DFT (PBEsol) gives the Al3Ni5(100) surface (No. 55) (12.4 Å thick) a density of states within about 0.2 eV of the Fermi level of 0.521 states/eV per atom.